| Formula | Symmetry | System | Functional | Remark | Result |
|---|---|---|---|---|---|
| amorphous In-Ga-Zn-O (In:Ga:Zn = 3:2:1) | - | In atom (neighbours O at 2.06, 2.08, 2.18 and 2.36 Å; H at 1.73 Å; nearest metal Zn at 2.93 Å; 1.73 Å from the defect) at an O vacancy holding two H (charge 0; as two H on metals; the missing O was bonded to 2 In and 1 Zn; nearest metals In at 2.0 Å, Zn at 2.3 Å, In at 2.4 Å, Ga at 2.8 Å and Ga at 3.4 Å) | r²SCAN ΔSCF | not checked against measurements; a learned potential made the glass | In 3d XPS binding energy shift vs. the mean over In atoms in the defect-free film -0.11 eV |
| Ga-Zn-O in the amorphous phase (Ga:Zn at. ratio 1:1) | - | O vacancy (charge +1; the missing O was bonded to 2 Ga and 2 Zn; nearest metals Ga at 1.8 Å, Ga at 1.8 Å, Zn at 2.3 Å, Zn at 2.4 Å and Zn at 3.5 Å) | HSE06 on r²SCAN geometries | not checked against measurements; a learned potential made the glass; this form is never the stable one in HSE06 | standard deviation of the full EPR spectrum due to In, Ga and H hyperfine splittings 80.1 mT; rms width of the whole ESR spectrum from In, Ga and H hyperfine coupling with the dominant nucleus omitted 7.9 mT; PR_spin (fraction of cell, ≈160 atoms) 0.037 |
| 2L H-MoTe$_2$ (parallel, AbA BcB → AbA CaC sliding) | - | strain: +4% biaxial, stacking order: bottom → top, anions: uppercase | r²SCAN+rVV10 | not checked against measurements | maximum interfacial shear stress between the sliding layers 465 MPa; second-order 2D elastic constant C$_{11}$ of a single sheet 68.8 N/m; second-order 2D elastic constant C$_{12}$ of a single sheet 17.7 N/m |
| hydroxylated (0001) surface of wurtzite ZnO with 5.6 bridging OH groups per nm² | - | C atom (bonded to N and 2 C) of intact adsorbed aniline, coverage 0.92 × 10¹⁴ cm⁻² | HSE06 ΔSCF on r²SCAN+rVV10 geometries | not checked against measurements; the slab has an unscreened polarization field; a bond of the surface opens | ΔE$_B$(C 1s) relative to C bound to N and 2 C in aniline(g) -1.48 eV |
| O vacancy with added N near the amorphous HfO$_2$/amorphous In$_2$O$_3$ interface | - | at a depth of 2.4 Å in amorphous In$_2$O$_3$ from interface 1 | r²SCAN | one site in one model; one charge is only metastable; the glass itself may hold the carrier; includes a wider rearrangement of the stack; the same calculation in HSE06 missed its lab check | defect level (+4/+3) above E$_V$ of a-In$_2$O$_3$ 1.43 eV; defect level (+2/+1) above E$_V$ of a-In$_2$O$_3$ 1.36 eV; defect level (+2/-1) above E$_V$ of a-In$_2$O$_3$ 1.27 eV; defect level (+1/0) above E$_V$ of a-In$_2$O$_3$ 1.23 eV; defect level (0/-1) above E$_V$ of a-In$_2$O$_3$ 1.20 eV |
| elemental gallium (Ga) | Cmcm | - | TASK | not checked against measurements; the lattice has imaginary phonons at 295 K in one or more functionals | ballistic conductance per unit area across the (001) plane 1.21 ×10¹⁵ S/m²; ballistic conductance per unit area across the (100) plane 0.862 ×10¹⁵ S/m²; ballistic conductance per unit area across the (010) plane 0.945 ×10¹⁵ S/m²; ballistic conductance per unit area across the (110) plane 0.879 ×10¹⁵ S/m²; ballistic conductance per unit area across the (101) plane 1.07 ×10¹⁵ S/m²; ballistic conductance per unit area across the (011) plane 1.14 ×10¹⁵ S/m² |
| the reaction SiBr2I* → SiBr2* + I* on Si-terminated NbSi2(10-12) | - | - | optB88-vdW//rev-vdW-DF2 | the same calculation in rev-vdW-DF2 missed its lab check | barrier height from the adsorbed reactant to the transition state 0.07 eV |
| hydroxylated α-Al2O3(0001), with 15.3 bridging OH per nm² | - | Si atom (bonded to 2 H, and to O of the surface) of intact adsorbed SiH2, coverage 0.73 per nm² | HSE06 ΔSCF on r²SCAN+rVV10 geometries | its lab check passed, but had no case like this | E$_B$(Si 2p3/2) (adsorbate-free surface E$_{vac}$ = 0, calibrated to one experimental line) 104.17 eV |
| a-SiO$_2$ with an OH site density of 4.1 sites/nm² | - | reaction O-H* + Hf(NMe2)4 → O-Hf(NMe2)3* + HNMe2 (Hf(NMe2)4 = tetrakis(dimethylamido)hafnium) at a full inhibitor layer of acetic acid (bound by AcOH + OH* → C2H3O2* + H2O; 3.4 per nm²), less one molecule per cell,, 10 Pa gas pressure, 1.45 nm² cell | transition-state theory on ωB97M-V//r²SCAN+rVV10 | not checked against measurements; one patch of a glass that a learned potential made; the slab has a lower form; with estimated vibrations | Arrhenius activation energy for desorption of the gaseous product at 250 °C 0.98 eV; log10[k$_{des}$(product) (s⁻¹)] at 250 °C 7.4 |
| Mn/InSe monolayer with one upper-face Se monovacancy (one Mn atom, no substrate) | - | - | rev-vdW-DF2 on r²SCAN+rVV10 geometries | not checked against measurements; leaving the opening costs more | barrier to cross the sheet from its most stable binding site 1.59 eV |
| gaseous NH2OH | - | name: hydroxylamine | ωB97X-D3(BJ) | - | Hirshfeld charge of the OH group -0.05 e; Hirshfeld charge of the NH$_2$ group 0.05 e |
| Sc substituting for Hf at the 180° domain wall on (010) in ferroelectric orthorhombic (Pca2_1) HfO$_2$ | - | defect of charge -1 at (0, 0, 0) in paraelectric parent coordinates, one per 53 Å² of wall, tetragonal pattern unreversed, polar layers unshifted, oxygen staying within its cation tetrahedron as the wall advances | HSE06 on r²SCAN+rVV10 geometries | not checked against measurements | intrinsic domain-wall motion barrier (no defect) for the same wall area 0.254 eV |
| amorphous In-Ga-Zn-O (In:Ga:Zn = 1:2:1) | - | O atom (bonded to 1 Ga and 3 Zn; 2.86 Å from the defect) at an O vacancy (charge +2; the missing O was bonded to 1 In, 1 Ga and 1 Zn; nearest metals Zn at 2.1 Å, Ga at 2.7 Å, In at 2.9 Å, Zn at 3.4 Å and Ga at 3.5 Å) | HSE06 on r²SCAN geometries | such values missed their lab check; a learned potential made the glass; includes a lasting rearrangement of the glass; the sign means little, as η is near 1 | ¹⁷O quadrupolar coupling constant C_Q 0.97 MHz |
| the reaction CH3CH2CH3* → CH3CH2CH2* + H* on Ru/Si-terminated CsCl-type RuSi(110) | - | - | RPBE//rev-vdW-DF2 | the reactant is unbound in this method, so this means little | barrier height from the adsorbed reactant to the transition state 1.38 eV |
| clean W(110) | - | bis(cyclopentadienyl)cobalt adsorbed, cell footprint 1.13 nm² | r²SCAN+rVV10 | the adsorbed molecule has a nearly broken bond | ΔE$_{ads}$ for the molecularly adsorbed state (negative = stable) -4.17 eV |
| the gas-phase dissociative electron attachment e⁻ + CHFBrI → CFBrI + H⁻ | - | - | PBE0-D3(BJ)//ωB97X-D3(BJ) | not checked against measurements | thermodynamic threshold (T = 0 K) 3.29 eV |
| gaseous Pt(PF3)4 | - | - | PBE0-D3(BJ) | - | Pt–P(ligand) bond length at the Pt centre 2.226 Å; net atomic charge of the central Pt (IAO analysis) 0.20 e; atoms-in-molecules (AIM) charge of the central Pt -0.48 e |
| amorphous InGaZnO$_4$ with a low mass density of 4.75 g cm⁻³ | - | O atom (bonded to 2 In and 1 Ga; 2.91 Å from the defect) at an O vacancy holding one H (charge +1; as H on metal; the missing O was bonded to 2 Ga and 1 Zn; nearest metals Ga at 1.7 Å, Ga at 1.9 Å, Zn at 2.3 Å, Ga at 3.6 Å and In at 3.8 Å) | r²SCAN | such values missed their lab check; a learned potential made the glass | ¹⁷O quadrupolar coupling constant C_Q 4.86 MHz; quadrupolar asymmetry parameter η$_Q$ 0.70 |
| Si in place of Hf at the 180° domain wall on (110) in polar orthorhombic (Pca21) HfO2 | - | with the tetragonal pattern reversed and the polar layers in register, charge 0, defect at (0, 0, 0) of the non-polar parent's cell, one defect per 73 Å² of wall, wall moving with oxygen crossing the cation plane | r²SCAN on r²SCAN+rVV10 geometries | not checked against measurements; depends on the cell's width | overall energy barrier for the domain wall to pass the defect, easier direction 0.843 eV; largest overall uphill energy for the domain wall to get past the defect, harder of the two directions 1.111 eV; intrinsic domain-wall motion barrier (no defect) for the same wall area 0.283 eV |
| a Ga dangling bond (backed by three N) near the interface of HfO2 on GaN(0001) | - | 0.7 Å into the GaN from interface 1, the Ga face, (0001), of GaN against HfO2, total charge +1, reaction: Ga-H + H on an anion → bare Ga + H2 | r²SCAN | one path at one site in one model; not checked against measurements | activation energy of the forward reaction 0.70 eV; reverse barrier 0.31 eV; reaction energy, ΔE 0.38 eV |
| adsorbate-free (111) surface of CoSi$_2$ with Si/Co/Si as its top three atomic layers | - | surface Si atom (bonded to 3 Co and 3 Si, and to N of the adsorbate; 0.1 Å below the adsorbate-free surface's top heavy atom) beside intact adsorbed N2H4, coverage 0.91 × 10¹⁴ cm⁻² | r²SCAN+rVV10 | - | minimum Si–Co bond length 2.27 Å; longest Si–Co bond length 2.28 Å; length of the shortest silicon–silicon bond 2.55 Å; Si-Si bond length (max) 2.57 Å; surface–adsorbate Si–N bond length 1.93 Å |
| amorphous TiO2 with 4.1 OH per nm² | - | tricarbonyl(trimethylenemethane)ruthenium adsorbed on a full inhibitor layer of ethanol (bound by EtOH + OH* → C2H5O* + H2O; 4.1 per nm²), less one molecule per cell,, 1.46 nm² cell | transition-state theory on rev-vdW-DF2//r²SCAN+rVV10 | not checked against measurements; one patch of a glass that a learned potential made; with estimated vibrations | lg(k$_{des}$/s⁻¹), molecular desorption, T = 150 °C 12.7 |
| gaseous HOCO | - | name: hydroxyformyl radical | r²SCAN-D4//ωB97X-D3(BJ) | not checked against measurements | IE_v 10.28 eV; vertical EA 0.76 eV; vertical detachment energy of the anion 1.85 eV |
| Pd_4 on clean GaN(10$\bar{1}$0) | - | no reaction with the surface | HSE06+D3(BJ)//r²SCAN+rVV10 | the same calculation in r2SCAN+rVV10 missed its lab check | energy of the heaped or upright form less the flat-lying form 0.36 eV |
| dissociative electron attachment to gas-phase ZrClBr yielding ZrCl⁻ + Br | - | - | B2GP-PLYP-D3(BJ)//ωB97X-D3(BJ) | not checked against measurements; spin-contaminated | thermodynamic threshold (T = 0 K) 3.75 eV |
| PSG with a cation fraction P/(P + Si) of 1/9 (model Si$_{32}$P$_4$O$_{74}$) | - | reaction P=O + H2O → P(OH)-OH of one molecule with one P=O bond, selected typical bond: 1.45 Å, bonds from target P to O: 1.45, 1.55, 1.55 and 1.59 Å, coordination of the double-bond O: 1 P | r²SCAN+rVV10 | barely checked against measurements; the glass is a bond-switching model; probably about 0.2 eV too low, to judge by coupled cluster on molecules | transition state energy E$_{TS}$ (referenced to the free gas and pristine glass) 1.00 eV; reaction barrier measured from the molecule's most stable state beside the bond 1.60 eV |
| clean Ru(0001) | - | reaction RuO4 → RuO3* + O* at a full inhibitor layer of iodoethane (bound by EtI → C2H4* + I* + ½ H2; 2.5 per nm²), less one molecule per cell,, 10 Pa gas pressure, 1.57 nm² cell | transition-state theory on optB88-vdW//r²SCAN+rVV10 | not checked against measurements; its electronic state is in doubt; with estimated vibrations | log10 of the net turnover frequency in s⁻¹ at 150 °C, neglecting competing reactions 4.3; log10 of the net turnover frequency in s⁻¹ at 250 °C, neglecting competing reactions 4.3; log10 of the net turnover frequency in s⁻¹ at 350 °C, neglecting competing reactions 4.2 |
| zinc telluride (ZnTe) | F$\bar{4}$3m | intrinsic-type stacking fault on the (111) plane, ε$_{zz}$ = +3% (z ∥ plane normal), enthalpy at the corresponding fixed σ$_{zz}$ | HSE06 on r²SCAN geometries | - | fault-induced potential step ΔV (electron potential energy), crossing towards the cation face -0.008 eV |
| (010) facet of YF$_3$ | - | ligand transfer F* + Hhfac → hfac* + HF, which hands hfac to a top Y atom (originally bonded to 8 F), simulation cell with a 1.66 nm² cross-section parallel to the surface | RPBE//r²SCAN+rVV10 | r2SCAN+rVV10 missed its lab check on barriers; the product has a lower form | overall energy barrier, desorption included (largest energy rise from any state to any later state) 1.13 eV |
| a single Cu adatom on Ta(110) | - | - | transition-state theory on r²SCAN+rVV10 | this method missed its lab check on barriers | surface-diffusion hop rate per path, lowest-barrier direction, 25 °C 5.2e+06 s⁻¹; surface-diffusion hop rate per path, lowest-barrier direction, 100 °C 6.2e+07 s⁻¹; surface-diffusion hop rate per path, lowest-barrier direction, 250 °C 1e+09 s⁻¹; surface-diffusion hop rate per path, lowest-barrier direction, 400 °C 5e+09 s⁻¹ |
| gas-phase ion-pair dissociation e⁻ + PbO$_2$ → PbO⁺ + O⁻ + e⁻ | - | - | PBE0-D3(BJ)//ωB97X-D3(BJ) | not checked against measurements | thermodynamic threshold (T = 0 K) 9.25 eV |
| one Pd atom on free-standing pristine graphene sheet under 6% biaxial tension | - | - | r²SCAN+rVV10 | this method missed its lab check | E$_{ads}$ at the most favorable site, referenced to the isolated atom, positive for binding 1.94 eV; E$_{TS}$ − E$_{free}$ atom for penetration through the sheet 3.59 eV; most favourable site energy per Pd atom relative to bulk Pd 2.50 eV; energy of the penetration transition state referenced to bulk Pd 8.02 eV |